Crystal	Symmetry	Case	Functional	Remark	Result	experimental value
In<sub>2</sub>AgAu<sub>5</sub>O<sub>4</sub> (indium silver gold oxide)	#6	-	DFT-PBE	-	volume 20.1 Å³/atom	-
MgCdTe<sub>2</sub> (magnesium cadmium telluride)	#156	(11-20) slab, d<sub>slab</sub> = 7.0 Å	DFT-PBE	-	calculated smallest direct gap 2.108 eV	-
rock-salt SnSe	-	-	mBJ	doubtful: the k-points may have missed a band edge, or a crossing of bands	calculated widest gap near the Fermi level 0.290 eV; calculated gap between filled and empty levels 0.290 eV	SnSe (phase not stated): band gap = 0.9 eV (indirect, bulk)
BN	-	neutral V<sub>B</sub> in a sheet, 32-atom simulation cell, biaxially strained in-plane by +1.6%	optB88-vdW	-	net spin moment of the cell 3 μB; largest spin moment on one atom 0.726 μB	-